Computed values

r2SCAN+rVV10 gives an α-In2Se3-type monolayer of AlGaS2Se (S-Al-Se-Ga-S from the bottom) (the polar form is the one with its fourfold metal below, uniform polarization reversal at fixed lattice, starting with the fourfold metal below and sixfold above, s is the path length over all atoms) (remark: not checked against measurements) a height of the middle anion above the metals' mean at s = 4.58 Å of -0.36 Å.